Simulation summary

[harmonic transition-state theory on RPBE//rev-vdW-DF2] the reaction HfF4* + SiI3* → HfF3* + SiFI3* on Si-terminated HfSi(210) (axes b < c < a) (remark: an adsorbate has partly split; close to its periodic image, so may depend on the cell's size; a much lower path may exist; only an estimate, as no saddle converged; further bonds break past the saddle): log₁₀(k1/s⁻¹), forward step, per site with θ = 1 for each adsorbed reactant, T = 200 °C = -12.6, log₁₀(k1/s⁻¹), forward step, per site with θ = 1 for each adsorbed reactant, T = 300 °C = -8.2, log₁₀(k1/s⁻¹), forward step, per site with θ = 1 for each adsorbed reactant, T = 400 °C = -5.1, log₁₀(k_−1/s⁻¹), reverse step, per site with θ = 1 for each reacting adsorbate, T = 300 °C = -3.0
[r2SCAN+rVV10] hydroxylated α-cristobalite SiO2(101) (single silanols, 4.9 OH/nm²), reaction O-AlH2(NEtMe2)* + H2O → O-AlH(OH)(NEtMe2)* + H2 (co-reactant's ligand exchange; following O-H* + AlH3(NEtMe2) → O-AlH2(NEtMe2)* + H2; the grafted Al is bonded to one O of the surface), calculated in a cell of 1.63 square nanometers (remark: not checked against measurements): energy change on reactant adsorption (adsorbed minus separated) = -0.76 eV, energy of the separated products relative to the separated reactants = -1.64 eV, energy of the adsorbed products relative to the separated reactants, prior to desorption = -1.71 eV, ΔE_des (gaseous product) = 0.07 eV
[r2SCAN + harmonic transition-state theory] orthorhombic TiSi in Pnma, P interstitial migration, along the fastest direction [010], p(P2) = 1 bar, assuming a dilute solution and no compound formation (remark: not checked against measurements): log₁₀ of the permeability Φ (atoms m⁻¹ s⁻¹) at 100 °C = -31.1, log₁₀ of the permeability Φ (atoms m⁻¹ s⁻¹) at 400 °C = -9.6, log₁₀ of the permeability Φ (atoms m⁻¹ s⁻¹) at 800 °C = 0.4
[HSE06 on r2SCAN geometries] F-43m phase of AlAs with S-for-As substitution at 6.25% of the As positions (doping level 1.4×10²¹ cm⁻³), neutral dopants in a periodic supercell, undoped r2SCAN lattice parameters, without SOC (remark: not checked against measurements): Fermi level relative to the conduction band minimum in the rigid-band model of the undoped host with the same number of electrons = 0.499 eV, rigid-band DOS at EF of the host at the same n-type carrier concentration = 5e+21 per eV per cm³
[r²SCAN] beta-Ga2O3 in C2/m, Si substituting for Ga complexed with interstitial O, charge +1, at a 4-fold site of Ga and a 3-fold site of O, Cs symmetry, local vibrational mode: the 4th highest of 5, shared by the defect's Si and O (remark: its lab check passed, but had no case like this): vibrational frequency in the harmonic approximation = 906 cm^-1, harmonic vibrational frequency with silicon-30 substituted for the defect's silicon-28 atom = 896 cm^-1, harmonic LVM frequency with the defect's ¹⁶O replaced by ¹⁸O = 895 cm^-1, harmonic vibrational frequency with ¹⁸O substituted for ¹⁶O at an O site 1.64 Å from the defect Si atom = 889 cm^-1
[ωB97X-D3(BJ)] the gas-phase protolysis Ni(CH2CHCH2)2 + CH3C(O)OH → Ni(CH2CHCH2)(CH3C(O)O) + CH3CHCH2: entropy of activation at 298 K with respect to the free reactants (singlet channel, 1 bar standard state) = -171.7 J/(mol K), zero-point vibrational energy contribution to the enthalpy of activation from separated reactants along the singlet path = -7.5 kJ mol⁻¹
[r2SCAN+rVV10//rev-vdW-DF2] CH3CCH2* → CH2CCH2* + H* on Al/Cu-terminated η2-CuAl(001) (axes b < c < a) (remark: not checked against measurements): reaction energy E_rxn, non-interacting separate adsorbates = -0.28 eV
[RPBE//rev-vdW-DF2] the reaction NH3* → NH2* + H* on Mo(110) precovered with 1.7 acac per nm², 1.75 nm² cell, acac: acetylacetonate (remark: the search may have missed a lower arrangement of the layer; any barrier to entering the layer is left out): transition-state energy relative to the gas-phase reactant = 0.55 eV
[ωB97M-V/SMD//B3LYP-D4 with 12 explicit outer waters] aqueous [Sn(SO4)2(H2O)2]²⁻, seesaw, singlet, ligand bound by 2 sulfuryl O; ligand, in any protonation state: sulfate: combined IAO charge of all outer-sphere H2O molecules = -0.39 e
[ωB97M-V//ωB97X-D3(BJ)] gas-phase reaction of RhH(PF3)3 with SiH4 giving the oxidative-addition product RhH2(SiH3)(PF3)3 (remark: this method missed its lab check on activation energies; a far lower saddle may exist): relative enthalpy ΔH of the singlet TS in step 2 of 2 at 298 K (separated reactants as zero) = -42.4 kJ mol⁻¹
[rev-vdW-DF2] a single V adatom on bare MgO(100) (remark: the same calculation in r2SCAN+rVV10 missed its lab check on metal adatoms; functionals disagree on its spin): adatom adsorption energy E_ads (gas-phase atom as zero, negative if bound) = -1.320 eV
[r²SCAN] sigma-5 (310)[001] symmetric tilt grain boundary in fcc Ir with Ge impurity, solute coverage of one atom per 0.94 nm² (remark: only its sign was checked against measurements): ΔW_sep per solute atom (Rice-Wang), as-cleaved solute site, negative for embrittlement = -0.61 eV, change in work of separation per unit area (solute left in its as-cleaved position) = -0.10 J m-2
[HSE06] an O vacancy with added N near the interface of SiO2 on the polar faces of 4H-SiC, 0.9 Å into the amorphous SiO2 from interface 1, the Si face, (0001), of 4H-SiC against SiO2 (remark: one site in one model; its rebonding leaves an atom further out short of a bond): net spin magnetic moment in charge state +2 = 1 μB, length of the shortest bond formed by the N atom, with C, charge state +2 = 1.429 Å, net atomic charge on the N atom from IAO population analysis, charge state +2 = -0.56 e, largest Hirshfeld atomic magnetic moment, on N, in charge state +2 = 0.42 μB
[r2SCAN+rVV10] Y_Hf at the 180° domain wall on (010) in polar orthorhombic Hf0.5Zr0.5O2 (space group Pca2_1), tetragonal pattern kept, polar layers in register, cations ordered in planes alternating along c, -1% biaxial strain across the polar axis, charge -1, defect at (0, 0, 0) of the non-polar parent cell, one defect per 53 Å² of wall: shortest yttrium bond at the most stable domain-wall position = 2.19 Å, net Bader charge of Y at its preferred position at the wall = 2.25 e, d_min(Y) in the preferred domain = 2.15 Å, Bader charge of Y in its preferred domain = 2.24 e
[ωB97M-V/C-PCM//B3LYP-D4] Ge–O bond-breaking reaction in aqueous OH⁻ etching of SiGe oxide, modeled by the Ge(OH)3-OSiH3 cluster, 1 extra explicit H2O, etchant concentration 1 mol/L, stepwise via adduct (remark: this method missed its lab check; with so few waters the barrier may be far off): activation free energy at 25 °C (largest rise from the reactants or any earlier minimum) = 24.7 kJ mol⁻¹, lg(k/s⁻¹) per bond from Eyring theory at 25 °C and c(etchant) = 1 mol/L = 8.5
[r2SCAN + T-matrix and Boltzmann transport] zinc-blende InAs in F-43m, Au substituting for In, charge state 0, 2 unpaired spins, defect concentration 1e20 cm⁻³ (remark: this method missed its lab check; leaves out scattering by the defect's spin or reorientation; the host's gap nearly or wholly closes in this functional; sensitive to a small gap between the defect's levels): phonon thermal conductivity kph at 300 K for a Casimir length of 20 nm = 2.33 W/m-K, phonon thermal conductivity kph at 300 K for a Casimir length of 100 nm = 3.98 W/m-K, phonon thermal conductivity kph at 300 K for a Casimir length of 1000 nm = 6.07 W/m-K
[optB88-vdW//rev-vdW-DF2] the reaction PtF* → Pt* + F* on Pt(111) (remark: the same calculation in rev-vdW-DF2 missed its lab check): ETS − EIS, with the adsorbed reactant as initial state = 1.08 eV
[r²SCAN] amorphous ternary oxide containing indium and gallium in a mole ratio of 1 to 2, O atom (bonded to 3 Ga; 2.41 Å from the defect) at an O vacancy holding two H (charge 0; as two H on metals; the missing O was bonded to 3 Ga; nearest metals Ga at 1.9 Å, Ga at 2.3 Å, Ga at 2.4 Å, Ga at 2.9 Å and Ga at 3.0 Å) (remark: such values missed their lab check; a learned potential made the glass): ¹⁷O quadrupolar coupling constant C_Q = 5.88 MHz, EFG asymmetry parameter η = 0.42
[r2SCAN+rVV10] C2H6 adsorbed on amine-functionalized monoclinic HfO2(001) with bridging NH2 and bridging OH at 3.8 and 3.8 per nm², respectively, molecular adsorption, coverage 0.95 nm⁻² (remark: the surface is metastable, as it has a lower form): surface distortion energy = 0.00 eV, adsorbate deformation energy = 0.00 eV, ΔE_int of the deformed adsorbate and slab = -0.33 eV, non-local dispersion part of the adsorption energy = -0.20 eV
[r2SCAN+rVV10 on rescaled rev-vdW-DF2 geometries] subsurface interstitial N under the Ru(10-10) surface, the most weakly bound atom of an adsorbed layer of 10.1 N atoms/nm² (7 per cell), with the others left on the surface, most stable site 2.15 to 4.3 Å deep (remark: the same calculation in rev-vdW-DF2 missed its lab check on pure metals; reference state: metastable, as a structure with two adatoms bonded lies lower): energy difference ΔE with respect to N at the surface adsorption site = 1.64 eV
[PW6B95-D3(BJ)//ωB97X-D3(BJ)] pre-reactive complex for gas-phase ligand exchange between RuF5 and TiCl4 to form RuClF4 and TiCl3F, quartet state (remark: not checked against measurements): enthalpy change from the free reactants at 298 K = -13.2 kJ mol⁻¹
[HSE06] β-Si3N4, C substituting for Si complexed with Ti substituting for Si, charge -1, spin 1/2, about Cs symmetry, nucleus: C with 3 N at 1.34 to 1.41 Å, part of the defect, 2.92 Å from the atom with the most spin: carbon-13 contact hyperfine coupling = 23.1 MHz, dipolar ¹³C hyperfine coupling constant T (A∥ = a_iso + 2T) = 1.65 MHz, integrated spin magnetization in the atom's Voronoi volume = 0.008 electrons, integrated s spin density inside the atomic PAW sphere = 0.003 electrons, integrated p spin density inside the atomic PAW sphere = 0.005 electrons
[optB86b-vdW on r2SCAN geometries] ZrC in Fm-3m, Bi on C's site, rich limits set by the pure elements or spontaneous vacancies, ignoring other compounds (remark: not checked against measurements): Bi impurity formation energy in the Zr-rich limit, referenced to bulk Bi = 5.49 eV, Bi impurity formation energy in the C-rich limit, referenced to bulk Bi = 6.68 eV
[PBEsol ΔSCF on r2SCAN geometries] amorphous SiO2 capacitor with W(110) electrodes and 1.8 excess O atoms per nm², added O atom (bonded to 3 W at 1.99 to 2.13 Å; 1.2 Å outside the electrode's outer plane) at interstitial O (1.2 Å outside the electrode's outer plane) in a stack (remark: atoms' shifts narrowly missed their lab check; one small model of the interface; the stack has a lower, rebuilt form; the oxide's binding energies are probably too high): Fermi-level-referenced O 1s binding energy (calibrated with one measured line) = 530.71 eV